Calculated properties

According to DFT-r2SCAN, the (103) surface of HfTiRu2 in P4/mmm has a surface energy per unit area of 2.82 J m-2.